Computed values

Formula & System & Method & Remark & q$_{Bader}$ of the kicked Si (before the kick) [e] & Mean partial charge from Bader analysis on the silicon attached to it before momentum transfer [e] \\
\hline
F-terminated Si(100)-(2×1) (one F per dimer atom) & recoil ejection of SiF from the surface, SiF with 3 Si-Si bonds to the surface given a translational kick straight out along the normal, its Si starting 1.51 Å under the highest atom, in a 1.18 nm² cell at 0 K & r²SCAN & Bader's method divides the host's own bonds unreliably & 0.82 & 0.26 \\